Simulation summary

crystal	functional	remark	result	measured
PF$_{3}$⁻ + F dissociation channel of electron attachment to an isolated PF$_{4}$ molecule	ωB97M-V//ωB97X-D3(BJ)	not checked against measurements	thermodynamic threshold (T = 0 K) 2.66 eV	-
B2 AgCd	DFT-PBEsol	the lattice has imaginary phonons at 295 K in one or more functionals	a 3.3086 Å	a = 3.32 Å (CsCl type)